DFT results

At the DFT (r2SCAN) level, AgInSb (space group R3m) shows a lattice parameter a of 3.479 Å, a unit-cell edge length c of 20.54 Å, a density ρ of 7.973 g cm⁻³ and an average nearest-neighbor distance of 2.922 Å. According to DFT (r2SCAN), CdHgZn6Te8 (space group Cm) (+1.5% axial strain in the [010] direction) has a lattice parameter a of 29.93 Å, a cell parameter along the b axis of 4.452 Å, a unit-cell edge length c of 7.541 Å, a density ρ of 5.895 g cm⁻³, an average nearest-neighbor distance of 2.672 Å and a shortest Cd–neighbor distance in the first coordination shell of 2.782 Å. According to hybrid DFT (HSE06), SrTaH7 (space group P2_1/m) (under 6 GPa) has a lattice parameter a of 3.656 Å, a cell parameter along the b axis of 6.616 Å, a unit-cell edge length c of 6.674 Å, a density ρ of 5.693 g cm⁻³, an average nearest-neighbor distance of 1.851 Å and a shortest Ta–neighbor distance in the first coordination shell of 1.747 Å. At the DFT (r2SCAN) level, WMo5N3 (space group P3m1) shows a lattice parameter a of 2.879 Å, a unit-cell edge length c of 15.01 Å, a density ρ of 10.88 g cm⁻³ and an average nearest-neighbor distance of 2.147 Å. At the hybrid DFT (HSE06) level, WSe3O12 (space group C2) (+1% axial strain in the [001] direction) shows a lattice parameter a of 9.596 Å, a cell parameter along the b axis of 7.876 Å, a unit-cell edge length c of 4.616 Å, a density ρ of 6.638 g cm⁻³, an average nearest-neighbor distance of 1.786 Å and a shortest O–neighbor distance in the first coordination shell of 1.724 Å. According to DFT (r2SCAN), Mg3YTe4 (space group Cmmm) has a lattice parameter a of 8.659 Å, a cell parameter along the b axis of 12.14 Å, a unit-cell edge length c of 4.201 Å, a density ρ of 5.058 g cm⁻³, an average nearest-neighbor distance of 2.991 Å and a shortest Te–neighbor distance in the first coordination shell of 2.953 Å. According to DFT (r2SCAN), GaB2As2Sb (space group Imm2) ((100) biaxial strain, ε = +0.5%) has a lattice parameter a of 3.625 Å, a cell parameter along the b axis of 11.26 Å, a unit-cell edge length c of 5.287 Å, a density ρ of 5.587 g cm⁻³, an average nearest-neighbor distance of 2.187 Å and a shortest B–neighbor distance in the first coordination shell of 2.093 Å. According to DFT (r2SCAN), PbCdSnTe3 (space group Imm2) has a lattice parameter a of 4.474 Å, a cell parameter along the b axis of 6.393 Å, a unit-cell edge length c of 13.35 Å, a density ρ of 7.143 g cm⁻³ and an average nearest-neighbor distance of 3.084 Å.